PET-MAD (a learned potential) gives Ga hopping along O-Sc(for Si⁴⁺)-O at a Si(110)/SiO2 interface, model C (around 3: Si-O-Si 123° and 161°) an energy after the jump minus energy before of 0.334 eV and an Em of 0.455 eV.